DFT results

According to SevenNet-l3i5 (machine-learned potential), PdNi2Zn3 (#123) has a bulk modulus K of 158 GPa.